DFT results

According to LAK on r²SCAN geometries, a Zn atom (bonded to 4 O; 2.81 Å from the defect) at an O vacancy holding one H (charge +1; as H on metal; the missing O was bonded to 1 In, 1 Ga and 1 Zn; nearest metals Ga at 1.7 Å, Zn at 2.1 Å, In at 2.3 Å, Zn at 2.8 Å and Zn at 3.0 Å) in amorphous InGaZnO₄ (a-InGaZnO₄) (remark: such values missed their lab check; a learned potential made the glass) has a C_Q(⁶⁷Zn) of -17.3 MHz.